With r2SCAN+rVV10 with HSE06 band edges, we obtain for a Sn-on-As substitution (SnAs) in orpiment (As2S3) (4e site (0.38, 0.18, 0.01)) an emission width at 300 K (electron capture at charge 0) of 0.37 eV.
Calculations on a S-on-F substitution (SF) in B3FMg5O9 [No. 62] with HSE06 hybrid DFT (remark: further charges may be stable) yield a transition level above valence band (+3/+2) of 1.30 eV, a transition level below conduction band (+3/+2) of 5.96 eV, a transition level above valence band (+2/+1) of 1.53 eV, a transition level below conduction band (+2/+1) of 5.74 eV, a transition level above valence band (+1/0) of 2.54 eV and a transition level below conduction band (+1/0) of 4.73 eV.